| Formula | Space group | System | Method | Result |
|---|---|---|---|---|
| TiV4MoO9 | P3 | - | HSE | calculated E_gap 1.5 eV |
| Ti6BiPb17O36 | Pm | - | r2SCAN+rVV10 | net spin moment 0.0 μ_B/atom |
| Co2YbSi2 | I4/mmm | - | r²SCAN | incompressibility 141 GPa |
| CsFrS | Pnma | - | rev-vdW-DF2 | net spin moment 0.0 μ_B/atom |
| Pt3Sn | P-6m2 | - | GGA-PBEsol | net spin moment 0.0 μ_B/atom |
| BeB2O4 | R-3 | interstitial silver | the study of a defect (r2SCAN, against HSE06's band edges) | ΔH_f of the defect at E_F = E_VBM + E_g/2 in its most favorable growth limit 5.65 eV; mid-gap formation enthalpy ΔH_f of the Ag interstitial (Δμ_Ag = 0 relative to the element) 5.65 eV |
| Ba2B2O5 (barium pyroborate) | P2_1 | - | r²SCAN | volume per atom 16 Å³/atom |
| V14Cd3C7 | R3m | - | r²SCAN | formation energy ΔE_cp relative to the most competing phases 48 meV/atom; atomization energy per atom 5.53 eV/atom; DOS(E_F) 0.63 per eV per atom |